Simulation summary

SevenNet-l3i5 (machine-learned potential) run on TiW3Te6S2, sheet finished: alloy formation energy referenced to the corresponding W₂Te₃S and Ti₂Te₃S sheets = 28.97 meV per atom